DFT results

Q: What does r2SCAN give for Pd2ZnAl4 [P4/mmm]?
A: The Pd 4d contribution to N(E_F) in states per eV per Pd atom is 0.10, the Zn 3d contribution to N(E_F) in states per eV per Zn atom is 0.011 and the Al 3p contribution to N(E_F) in states per eV per Al atom is 0.26.

Task: estimate the r2SCAN result for ScNiGe3 [Cmmm].
Answer: Sc 3d contribution to N(E_F) in states per eV per Sc atom 0.57, Ni 3d contribution to N(E_F) in states per eV per Ni atom 0.24, Ge 4s contribution to N(E_F) in states per eV per Ge atom 0.020 and Ge 4p contribution to N(E_F) in states per eV per Ge atom 0.13

Q: What does r2SCAN give for Cr3P [I-4]?
A: The Cr 3d contribution to N(E_F) in states per eV per Cr atom is 0.27 and the P 3p contribution to N(E_F) in states per eV per P atom is 0.067.

Q: What does r2SCAN give for AgZn2MnS4 [I-42m]?
A: The Ag 4d contribution to N(E_F) in states per eV per Ag atom is 0.29, the Zn 3d contribution to N(E_F) in states per eV per Zn atom is 0.019, the Mn 3d contribution to N(E_F) in states per eV per Mn atom is 0.55 and the S 3p contribution to N(E_F) in states per eV per S atom is 0.47.

Q: What does r2SCAN give for Zr6CoCu [I4/mmm]?
A: The Zr 4d contribution to N(E_F) in states per eV per Zr atom is 0.67, the Co 3d contribution to N(E_F) in states per eV per Co atom is 0.29 and the Cu 3d contribution to N(E_F) in states per eV per Cu atom is 0.089.

Task: estimate the r2SCAN result for Zr2NiIr3Si4 [P-4m2].
Answer: Zr 4d contribution to N(E_F) in states per eV per Zr atom 0.69, Ni 3d contribution to N(E_F) in states per eV per Ni atom 0.48, Ir 5d contribution to N(E_F) in states per eV per Ir atom 0.36 and Si 3p contribution to N(E_F) in states per eV per Si atom 0.22

Q: What does r2SCAN give for Cu6ZnGe [P-6m2]?
A: The Cu 3d contribution to N(E_F) in states per eV per Cu atom is 0.098, the Zn 3d contribution to N(E_F) in states per eV per Zn atom is 0.006, the Ge 4s contribution to N(E_F) in states per eV per Ge atom is 0.087 and the Ge 4p contribution to N(E_F) in states per eV per Ge atom is 0.37.

Task: estimate the r2SCAN result for YScGaGe [Amm2].
Answer: Y 4d contribution to N(E_F) in states per eV per Y atom 0.58, Sc 3d contribution to N(E_F) in states per eV per Sc atom 0.62, Ga 4s contribution to N(E_F) in states per eV per Ga atom 0.009, Ga 4p contribution to N(E_F) in states per eV per Ga atom 0.20, Ge 4s contribution to N(E_F) in states per eV per Ge atom 0.004 and Ge 4p contribution to N(E_F) in states per eV per Ge atom 0.12